First-principles data

| compound | case | method | remark | result |
|---|---|---|---|---|
| vacuum-separated HfO2 (011) slab containing 8 cation planes and constructed from the non-centrosymmetric orthorhombic structure (space group Pca2_1) | polar c axis, coverage of 4 H2O per 37 Å² on each face | r2SCAN+rVV10 | not checked against measurements | average bond length of OH coordinated to 3 cations on the positively polarized surface 2.24 angstrom; average Bader charge of OH coordinated to 3 cations on the positively polarized surface -0.68 e; mean Bader charge of H2O bound to no cations (at the polarization's positive face) 0.00 e; mean bond distance to the cation for 1-coordinate H2O on the positively polarised face 2.31 angstrom; average Bader charge of H2O coordinated to 1 cation on the positively polarized surface 0.00 e |
| vacuum-separated ZrO2 (011) slab containing 8 cation planes and constructed from the non-centrosymmetric orthorhombic structure (space group Pca2_1) | polar c axis, coverage of 3 HF per 38 Å² on each face | r2SCAN+rVV10 | not checked against measurements | average bond length of OH coordinated to 3 cations on the positively polarized surface 2.29 angstrom; average Bader charge of OH coordinated to 3 cations on the positively polarized surface -0.68 e; mean bond distance to the cation for 1-coordinate H2O on the positively polarised face 2.21 angstrom; average Bader charge of H2O coordinated to 1 cation on the positively polarized surface 0.05 e |